Computed values

When InPtNi2 (P4/mmm, #123) is calculated with DFT (r2SCAN), the nearest neighbours (Ni–In) is 2.69 Å and the nearest neighbours (Ni–Pt) is 2.69 Å.
When SnCs2I5Cl (I4mm, #107) is calculated with hybrid DFT (HSE06), the computed least direct gap is 1.01 eV, the computed band gap with spin-orbit coupling is 0.86 eV and the computed least direct gap with spin-orbit coupling is 0.86 eV.
When Sr2EuSbBr3 (P4/mmm) is calculated with r2SCAN+rVV10, the formation energy is -1.99 eV/atom.
When RbTlSe4 (Cm) is calculated with hybrid DFT (HSE06), the computed band gap is 0.13 eV.
When ZnLa3Si2 (Pnma, #62) is calculated with DFT (r2SCAN), the log moment slope with log volume is 1.98 and the hydrostatic bulk modulus is 50.1 GPa.
We ran hybrid DFT (HSE06) on CrCmO4Cl (C2/m, #12) and found that its computed least direct gap is 2.93 eV and its computed band gap with spin-orbit coupling is 2.52 eV.
When Rh5Cr3 (Cmmm, #65) is calculated with DFT (r2SCAN), the net magnetic moment is 0.20 μB/atom.
When Cu3Ag2F8 (C2/m, #12) is calculated with DFT (r2SCAN), the volume is 13.7 Å³/atom.
When Ru6Ti5Sc (Immm, #71) is calculated with DFT (r2SCAN), the states at the Fermi level is 0.23 per eV per atom.
When Cu3O6S (P2_1, #4) is calculated with DFT (r2SCAN), the nearest neighbours (S–O) is 1.46 Å and the nearest neighbours (Cu–O) is 1.87 Å.
When C28H36O2S4Si2 (P-1) is calculated with r2SCAN+rVV10, the mean Bader basin volume (H) is 7.1 Å³, the mean Bader basin volume (Si) is 4.6 Å³, the mean Bader basin volume (C) is 10.5 Å³, the mean Bader basin volume (O) is 18.4 Å³ and the mean Bader basin volume (S) is 25.6 Å³.
We ran DFT (r2SCAN) on HgBaF4 (C2/c, #15) and found that its computed least direct gap with spin-orbit coupling is 3.10 eV.
We ran DFT (r2SCAN) on Pu3AlCs2O12 (R-3m, #166) and found that its mean electron effective mass is 4.80 m_e.
When Al3AuLa3 (C2/m, #12) is calculated with DFT (r2SCAN), the colour CIELAB (L*) is 80, the colour CIELAB (a*) is 0.00, the colour CIELAB (b*) is -1 and the colour CIELAB (C*) is 1.
We ran hybrid DFT (HSE06) on KHgBr2Cl (P21/m) and found that its computed least direct gap is 3.62 eV, its computed band gap with spin-orbit coupling is 3.30 eV and its computed least direct gap with spin-orbit coupling is 3.55 eV.
We ran DFT (r2SCAN) on LiPa2UO8 (F222) and found that its formation energy is -3.58 eV/atom.
When YAm3Ti4O12 (P1) is calculated with r2SCAN+U, the mean Bader basin volume (Y) is 12.4 Å³, the mean Bader basin volume (Am) is 17.7 Å³, the mean Bader basin volume (Ti) is 7.2 Å³ and the mean Bader basin volume (O) is 11.9 Å³.
We ran DFT (r2SCAN) on AgTiSc (P4/nmm, #129) and found that its formation energy is -0.12 eV/atom.
We ran DFT (r2SCAN) on HfIn2BaF8 (P2/m, #10) and found that its electrons per atom (filled shells, Hf 5d) is 1.4, its band centre from the valence band top (filled shells, Hf 5d) is -5.74 eV, its electrons per atom (filled shells, F 2p) is 5.6 and its band centre from the valence band top (filled shells, F 2p) is -4.43 eV.
When Y2PbI2 (R-3m, #166) is calculated with r2SCAN+rVV10 shifted to the HSE06 gap, the refractive index at 589 nm (across c) is 1.64 and the refractive index at 589 nm (along c) is 3.50.
When V3Ga2MgO8 (C2/m, #12) is calculated with r2SCAN+U, the largest spin moment within a sphere is 1.84 μB.
We ran hybrid DFT (HSE06) on SnFe2Cl6 (C2/m, #12) and found that its computed least direct gap is 3.32 eV and its computed band gap with spin-orbit coupling is 3.26 eV.
We ran r2SCAN+rVV10 on SnZrSe4 (Cmc2_1, #36) and found that its energy above hull is 49 meV/atom, its cohesive energy is 4.33 eV/atom, its density is 5.48 g/cm³ and its formation energy with spin-orbit coupling is -0.954 eV/atom.
We ran r2SCAN+rVV10 on YTeO6N (Cmce, #64) and found that its hole mass (along a) is 2.8 m_e, its hole mass (along c) is 3.4 m_e and its hole mass (along b) is 6.5 m_e.
We ran DFT (r2SCAN) on Ni4Sc3B4C3 (I4/mmm, #139) and found that its formation energy is -0.59 eV/atom.
We ran DFT (r2SCAN) on Tc2TlLiO8 (C2/m, #12) and found that its hole mass (at 3° from the normal to the ab plane) is 0.76 m_e, its hole mass (along b) is 2.3 m_e and its hole mass (at 3° from a) is 9.0 m_e.
We ran DFT (r2SCAN) on PdCaBa3 (Pm-3m, #221) and found that its interband ε2 (0.5 eV) is 34, its interband ε2 (0.75 eV) is 43, its interband ε2 (1 eV) is 22, its interband ε2 (1.25 eV) is 21, its interband ε2 (1.5 eV) is 12 and its interband ε2 (2 eV) is 6.6.
We ran DFT (r2SCAN) on MnZrScSi2 (C2/m, #12) and found that its elastic constant (C46) is 1.3 GPa.
We ran r2SCAN+rVV10 on Tl2RbIF2 (P2_1/m, #11) and found that its energy above hull is 4 meV/atom, its cohesive energy is 3.30 eV/atom, its density is 6.45 g/cm³ and its formation energy with spin-orbit coupling is -1.783 eV/atom.
When Pd4Sr3P4 (Pmmm, #47) is calculated with DFT (r2SCAN), the states at the Fermi level per eV per atom of its element (Sr 4d) is 0.18, the states at the Fermi level per eV per atom of its element (Pd 4d) is 0.20 and the states at the Fermi level per eV per atom of its element (P 3p) is 0.32.
We ran r2SCAN+U+rVV10 on VInTl2Br6 (P-1, #2) and found that its distance to the next valence band of its spin is 0.00 eV.
When NiZnGeO4 (P4_122, #91) is calculated with r2SCAN+U, the energy above hull is 48 meV/atom and the density is 6.09 g/cm³.